formula; space group; theory; surface energy σ [J/m2]
SbTi2Zr(112); P4_2/mmc; DFT (r2SCAN); 1.35